A Cl atom (in ClMoO2; bonded to Mo) of the adsorbed product of the step Si-H* + MoO2Cl2 → Si-MoO2Cl* + HCl on Si(100)-(2×1), with one H on each dimer atom (coverage 0.85 per nm²) was studied in r2SCAN ΔSCF on r2SCAN+rVV10 geometries (remark: not checked against measurements; the product may have lower forms), where its initial-state part of the Cl 2p3/2 shift (relative to Cl bonded to Mo in gaseous MoO2Cl2) equals -0.62 eV.

A Cl atom (bonded to Si) of intact adsorbed SiMe2Cl2 on O-precovered Ru(0001) (0.25 ML, hcp sites, 2×2) (θ = 0.99 nm⁻²) was studied in r2SCAN ΔSCF on r2SCAN+rVV10 geometries (remark: not checked against measurements; at best metastable, as a reacted form is lower), where its initial-state part of the Cl 2p3/2 shift (relative to Cl bonded to Si in gaseous SiMe2Cl2, after adding the adsorbate-free surface's work function) equals 0.82 eV.

Within r2SCAN ΔSCF on r2SCAN+rVV10 geometries, a Cl atom (bonded to Mo) of intact adsorbed MoO2Cl2 on bare Rh(111) surface (θ = 1.01 nm⁻²) (remark: not checked against measurements; at best metastable, as a reacted form is lower) is found to have an initial-state part of the Cl 2p3/2 shift (relative to Cl bonded to Mo in gaseous MoO2Cl2, after adding the adsorbate-free surface's work function) of -1.42 eV.

A Cl atom (bonded to Ta) of intact adsorbed TaCl5 on clean NiAl(110) (θ = 1.08 nm⁻²) was studied in r2SCAN ΔSCF on r2SCAN+rVV10 geometries (remark: not checked against measurements), where its initial-state part of the Cl 2p3/2 shift (relative to Cl bonded to Ta in gaseous TaCl5, 2.27 Å from its heavy neighbour, after adding the adsorbate-free surface's work function) equals -1.60 eV.

A Cl atom (in Cl3Sn; bonded to Sn, and to Al of the surface; one of 3 alike) of reacted SnCl4 (split into Cl3Sn (on Al and O) and Cl (on Al)) on bare α-Al2O3(0001) (coverage 0.73 per nm²) was studied in r2SCAN ΔSCF on r2SCAN+rVV10 geometries (remark: not checked against measurements; other products may be lower), where its initial-state part of the Cl 2p3/2 shift (relative to Cl bonded to Sn in gaseous SnCl4) equals 0.57 eV.